## the gas-phase dissociative electron attachment e⁻ + WOCl4(C2H4) → WCl4(C2H4) + O⁻
ωB97M-V//ωB97X-D3(BJ) results
remark: not checked against measurements; a ground state's spin is unsure
thermochemical threshold energy at 0 K: 4.22 eV

## SrGe2 [P-3m1], r2SCAN structure
r2SCAN + SOC results
product ρλ of resistivity and mean free path (constant mean free path, along a): 85.5 ×10⁻¹⁶ Ω m²
product ρλ of resistivity and mean free path (constant mean free path, along c): 246 ×10⁻¹⁶ Ω m²
product ρλ of resistivity and mean free path (constant mean free path, from the conductivity's mean over directions): 109 ×10⁻¹⁶ Ω m²

## clean Mo(110), Mo(CO)6 adsorbed on a full inhibitor layer of hexanethiol (bound by HexSH → C6H13* + S* + ½ H2; 2.6 per nm²), simulation cell cross-section 1.54 nm²
r2SCAN+rVV10 results
remark: not checked against measurements
molecular adsorption energy (negative if bound): -0.61 eV

## bare monoclinic-phase HfO$_{2}$ (-111) substrate, N atom (bonded to 3 H, and to Hf of the surface; donating an H bond to O) of intact adsorbed NH3, 0.76 nm⁻² coverage
HSE06 ΔSCF on r2SCAN+rVV10 geometries results
remark: not checked against measurements
core-level N 1s binding-energy shift (relative to N bonded to 3 H in gaseous NH3): 0.22 eV

## the reaction Hf(NH)Br* → HfNBr* + H* on Hf/N-terminated HfN(100)
RPBE//rev-vdW-DF2 results
remark: the program warned about an electronic state; the barrier may be too low, as DFT didn't follow the whole path
activation barrier from the adsorbed reactant: 1.13 eV

## SiO$_{2}$(101) (α-cristobalite, single SiOH: 4.9 nm⁻²), surface O atom (bonded to Si, and to Hf of the adsorbate; 0.3 Å below the adsorbate-free surface's top heavy atom) beside the adsorbed product of the step O-HfI3* + NH3 → O-HfI2(NH2)* + HI (earlier: HfI4 binds at O-H and loses I as HI), 0.61 nm⁻² coverage
r2SCAN ΔSCF on r2SCAN+rVV10 geometries results
remark: its lab check passed, but had no case like this; the product may have lower forms
core-level O 1s binding energy (from the vacuum level of the adsorbate-free surface, calibrated to one measured line): 537.09 eV
core-level O 1s binding-energy shift (relative to the substrate's own line): -0.89 eV
initial-state part of the O 1s shift (relative to the substrate's own line): -0.11 eV
final-state (screening) part of the O 1s shift (relative to the substrate's own line): -0.78 eV

## clean TiN (100) facet, MoO2Cl2 adsorbed on a full inhibitor layer of hexafluoroacetylacetone (enol) (bound by Hhfac → C5HO2F6* + ½ H2; 2.8 per nm²), 10 Pa gas pressure, 1.78 nm² cell
transition-state theory on r2SCAN+rVV10 results
remark: not checked against measurements; its electronic state is in doubt; with estimated vibrations
log10 of the equilibrium fractional coverage by the intact molecule, ignoring reactions (400 °C): -10.3

## the aqueous cleavage of the P-O bond of [P(O)(OH)2-OP(O)2(OH)]⁻ by water, 3 further explicit waters, in pure water, direct path with no adduct
DLPNO-CCSD(T)/CBS//B3LYP-D4 plus ωB97M-V/SMD solvation results
remark: this method missed its lab check
Gibbs energy of the reactant complex relative to the separated reactants (25 °C): -13.6 kJ/mol
Gibbs energy of the transition state relative to the separated reactants (P-O forms and P-O breaks, 25 °C): 109.9 kJ/mol
Gibbs energy of the product complex relative to the separated reactants (25 °C): -39.3 kJ/mol

## gaseous InMe(Me-amd)⁻, singlet, anion of: (N,N'-dimethylacetamidinato)(methyl)indium
ωB97X-D3(BJ) results
zero-point energy: 4.445 eV

## amorphous In-Ga-Zn-O (In:Ga:Zn = 2:1:2), O atom (bonded to 3 In; 3.25 Å from the defect) at an O vacancy holding one H (charge -1; as H on metal; the missing O was bonded to 3 In and 1 Ga; nearest metals Ga at 1.6 Å, In at 2.2 Å, In at 2.4 Å, In at 2.5 Å and Ga at 3.4 Å)
r²SCAN results
remark: not checked against measurements; a learned potential made the glass; the structure isn't a minimum in HSE06; it may ionize in a larger cell; metals trap two of the electrons, and in HSE06 such forms are almost never as stable as charge +1; without the cell's charged background, about 0.2 eV higher per unit of positive charge; with the core hole its sign may differ
initial-state O 1s binding-energy shift (relative to its element's mean in the defect-free film): -0.59 eV
initial-state O 1s binding-energy shift (relative to the same atom without the defect): -0.13 eV

## SrO termination of the clean tetragonal SrTiO$_{3}$(001) surface, etch step *OH + *OH → *O + H2O(g) (H2O forming from OH and a neighbouring OH; once the site has reacted with 2 HF), 1.21 nm^2 surface supercell
rev-vdW-DF2//r2SCAN+rVV10 results
remark: not checked against measurements; a better way to the gas may need less
desorption energy of the gaseous product: 1.00 eV

## aqueous oxidation of the Ge-Ge bond of GeH2(GeH3)-GeH3 (a cluster model of germanium) by H2O2 with H3O⁺, one-step oxidation mechanism, with 3 additional explicit waters, etchant as a preformed complex at 1 M
PBE0-D3(BJ)/SMD//B3LYP-D4 results
remark: this method missed its lab check; ωB97M-V's barriers for Ge and SiGe are far above those from measured etch rates
Gibbs energy barrier at 25 °C (largest rise from the reactants or any minimum reached first): 127.9 kJ/mol
log10 of the Eyring rate per bond in s⁻¹ (25 °C, 1 mol/L of preassociated etchant): -9.6